Calculated properties

According to HSE06, In2Al3PAs4(010) surface (Cm, monoclinic) (4.1 Å film) has a surface energy σ of 0.57 J/m^2.
According to r2SCAN+SOC, Nb5Se4(110) surface (I4/m, tetragonal) (20.9 Å film) (remark: doubtful: it includes the strain energy of another functional's geometry) has a surface energy σ of 0.62 J/m^2.
At the vdW-DF-cx level, Ga2AlP3(010) surface (Cc, monoclinic) (5.8 Å film) (remark: doubtful: it includes the strain energy of another functional's geometry) shows a surface energy σ of 1.12 J/m^2.
According to r2SCAN, La2PtN2(110) surface (I4/mmm, tetragonal) (10.5 Å film) has a surface energy σ of 0.83 J/m^2.
At the r2SCAN+SOC level, Ag2Cu7(110) surface (I4/mmm, tetragonal) (7.7 Å film) (remark: doubtful: it includes the strain energy of another functional's geometry) shows a surface energy σ of 1.44 J/m^2.
At the r2SCAN level, CoMoAs2(10-10) surface (P63/mmc, hexagonal) (5.9 Å film) shows a surface energy σ of 1.68 J/m^2.
According to PET-MAD-S 1.6 (machine-learned potential), Ag4CuIn(010) surface (Amm2, orthorhombic) (7.4 Å film) has a surface energy σ of 0.90 J/m^2.
At the MACE-MPA-0 (machine-learned potential) level, MgZrO3(11-20) surface (R-3, rhombohedral) (5.3 Å film) shows a surface energy σ of 0.91 J/m^2.
According to HSE06, the (110) surface of BaCd2 (Imma) (8.8 Å film) (remark: doubtful: it includes the strain energy of another functional's geometry) has a surface energy σ of 0.58 J/m^2.
According to r2SCAN, TaRu5(10-10) surface (P-62m, hexagonal) (4.1 Å film) has a surface energy σ of 3.01 J/m^2.
At the PET-OMat-S+D3(BJ) (machine-learned potential) level, pyroxene-type BiGaO3(001) surface (19.8 Å film) shows a surface energy σ of 1.44 J/m^2.
According to r2SCAN, the (10-10) surface of AgCuF6 (R-3) (4.5 Å film) (remark: doubtful) has a surface energy σ of 0.55 J/m^2.